First-principles data

At the PBEsol level, a single manganese adatom on titanium (0001) subjected to 3% in-plane biaxial compression (remark: not checked against measurements; the search for paths was incomplete; the adatom is metastable, as it's lower once it enters or rearranges the surface; probably depends on the cell's size; functionals disagree on its spin; the clean slab's structure differs between functionals) shows a ΔE_hop, easy direction of 0.164 eV.
At the PBEsol ΔSCF on r2SCAN geometries level, the Ge_Al-C_Al associate in α-alumina (R-3c) (charge 0, atom: Al with 6 O at 1.86 to 2.19 Å and 1 C at 2.10 Å, 2.1 Å from the defect) (remark: such values missed their lab check, which had only other elements) shows a binding-energy shift of the Al 2p photoemission peak from its position in the defect-free material of -0.20 eV.
According to harmonic transition-state theory on r2SCAN+rVV10//rev-vdW-DF2, the reaction TaH(NH2)Cp2* → TaHCp2(NH)* + H* on N-terminated ε-TaN(10-11) (remark: the same calculation in rev-vdW-DF2 missed its lab check on barriers; an adsorbate's ring lies on the surface, and has nearly left its metal) has a log10 of the forward rate coefficient in s⁻¹ at 200 °C of 8.1, a log10 of the forward rate coefficient in s⁻¹ at 300 °C of 9.0 and a log10 of the forward rate coefficient in s⁻¹ at 400 °C of 9.6.
At the r2SCAN-D4/SMD//B3LYP-D4 level, the rupture of the Si–N linkage upon OH⁻ attack on SiF3–N(SiH3)2 (a molecular model of silicon nitride) in aqueous media (4 further explicit waters, etchant at 1 mol/L, associative path) (remark: this method missed its lab check) shows a G_rel of the reactant complex (RC) at 25 °C, with the infinitely separated reactants set to zero of 29.8 kJ mol⁻¹, a G(TS2, 2 H transfers) − G(separated reactants) at 25 °C of -8.3 kJ mol⁻¹, a Gibbs free energy of the second intermediate (adduct) relative to the separated reactants at 25 °C of -77.9 kJ mol⁻¹, a ΔG of TS3 vs. separated reactants (Si-N bond breaking, 2 H transfers, 25 °C) of -9.8 kJ mol⁻¹ and a Gibbs free energy of the product complex relative to the separated reactants at 25 °C of -95.7 kJ mol⁻¹.